DFT results

According to LAK ΔSCF on r²SCAN geometries, an O atom (neighbours Zn at 1.92 Å (which has 4 O), Ga at 1.92 Å (4 O), Ga at 1.94 Å (4 O), Zn at 2.40 Å (4 O); 2.75 Å from the defect) at an O vacancy holding one H (charge +1; as H on metal; the missing O was bonded to 2 In and 2 Zn; nearest metals In at 2.0 Å, Zn at 2.2 Å, In at 2.2 Å, Zn at 2.3 Å and Ga at 3.4 Å) in InGaZnO4 (amorphous, low density, 5.24 g/cm³) (remark: not checked against measurements; a learned potential made the glass; without the cell's charged background, about 0.2 eV higher per unit of positive charge) has an O 1s core-level shift (CLS) from the mean O binding energy in the pristine film of 0.72 eV.